Calculated properties

| Formula | Space group | Theory | V/N [Å3/atom] |
|---|---|---|---|
| WMoSi2C4 | P3m1 | HISS | 11.2 |